DFT results

Ge3Sn in No. 12
functional: HSE06
density of states within about 0.2 eV of the Fermi energy: 0.004 states/eV per atom